Simulation summary

[r2SCAN+rVV10] α-AlF3 (11-20), reaction AlI* + F* + SiI4(g) → AlI2* + SiFI3(g) at a top Al atom (originally bonded to 5 F), 1.39 nm^2 surface supercell (remark: not checked against measurements; a state may be metastable): reaction energy of the ligand's uptake = 0.36 eV